| Formula | Symmetry | System | Theory | Remark | Result |
|---|---|---|---|---|---|
| Mg2InSbN4 | Pmn2_1, #31 | Ag_{Mg}, 1-in-16 replacement | DFT-r2SCAN | - | lattice constant a 6.827 angstrom; length of lattice vector b 5.975 angstrom; c lattice constant 5.501 angstrom; ⟨d⟩ from the doped site to its 4 NNs 2.255 angstrom; lattice volume change on a per-atom basis 0.732 % |
| Mg2Zn4S5Te | P3, #143 | neutral V_{Zn} (next to 4 S), 36-site supercell | N12 | - | calculated widest band gap in the vicinity of the Fermi level 2.556 eV; calculated electronic gap between occupied and empty levels 0.000 eV |
| TaFeIr6 | Pmma, #51 | - | PBEsol+DMFT | not the ground state | largest long-lived d-shell local moment in the paramagnetic state 2.184 μ_B; largest instantaneous d-shell magnetic moment 2.608 μ_B |
| MgZnAl | P31m, #157 | neutral Al_{Zn} (next to 3 Al and 6 Mg), 27-atom simulation cell, with respect to the elemental phases | DFT-PBEsol | - | energy of formation 0.29 eV |
| UReB3 | P6_3/mmc, #194 | Y_{U}, 1-in-6 replacement | DFT-r2SCAN | - | lattice constant a 5.075 angstrom; c lattice constant 5.089 angstrom; ⟨d⟩ from the doped site to its 12 NNs 2.680 angstrom; lattice volume change on a per-atom basis 0.386 % |
| Pt2AuAg8 | C2/m, #12 | (100) surface, 21.0 Å thick | WC | - | density of electronic states g(E) within roughly 0.2 eV on either side of the Fermi level 0.343 states/eV per atom |
| Ca5Pd2Ge | Fmmm, #69 | Cu_{Pd}, 1-in-8 replacement | DFT-PBEsol | - | density of electronic states g(E) within roughly 0.4 eV on either side of the Fermi level 0.551 states/eV per atom |
| PtVMoSe6 | Cm, #8 | isolated sheet, 1L nanosheet | r2SCAN+rVV10+SOC | - | formation energy -0.49 eV/atom |
| TiSiGe | P2/c | (001) surface, 6.3 Å film | DFT-r2SCAN | - | surface energy 1.56 J/m2 |
| CoPt3Se8 | R-3m | Pd substituting for Pt, 16.7% Pd | BEEF-vdW | - | density of electronic states g(E) within roughly 0.4 eV on either side of the Fermi level 0.410 states/eV per atom |
| CaAgAsO4 | I-4 | - | MACE-MPA-0 (machine-learned potential) | - | elastic stiffness coefficient c44 9.45 GPa; Poisson's ratio from the Hill-averaged bulk and shear moduli 0.404; speed of sound (longitudinal, polycrystalline) 4.017 km/s; S-wave velocity of the polycrystalline material 1.610 km/s; Debye temperature ΘD from the average sound velocity 203.4 K |
| Ni2PtI9 | P3, #143 | - | DFT-PBEsol | - | crystal density 6.583 g/cm3; average nearest-neighbour interatomic distance 2.648 angstrom; lattice constant a 6.685 angstrom; c lattice constant 9.481 angstrom; mean Pt–neighbor distance (6 nearest neighbors) 2.697 angstrom; mean Ni–neighbor distance (6 nearest neighbors) 2.660 angstrom |
| CaY2HfAs4 | P2/m, #10 | La_{Ca}, 1-in-4 replacement | PET-OMAD-S (machine-learned potential) | - | ΔE_sub -0.33 eV |
| LaZrSi | P4/nmm | (100) surface, 10.6 Å film | DFT-r2SCAN | - | surface energy 1.27 J/m2 |
| YSb4Te7 | P-3m1, #164 | neutral Sb_{i}, 36-site supercell | HSE06+D3(BJ) | - | density of electronic states g(E) within roughly 0.4 eV on either side of the Fermi level 0.133 states/eV per atom |
| In6AlAs4Sb3 | R3m, #160 | neutral V_{Sb} (next to 1 Al and 3 In), 42-site supercell | optB88-vdW | - | calculated electronic gap between occupied and empty levels 0.000 eV |